Computed values

Calculations on the gas-phase dissociative ionization e⁻ + TiF2Cl2 → TiF2Cl⁺ + Cl + 2 e⁻ with CCSD(T)//ωB97X-D3(BJ) (remark: not checked against measurements; some of this molecule's thresholds have a large triples correction) yield a thermodynamic threshold energy at 0 K of 13.24 eV.

Calculations on the ZrCl3 + rearranged OCH2CF3⁺ + 2e⁻ channel in the electron ionization of gas-phase ZrCl3(OCH2CF3) with ωB97M-V//ωB97X-D3(BJ) (remark: not checked against measurements) yield a thermodynamic threshold energy at 0 K of 12.74 eV.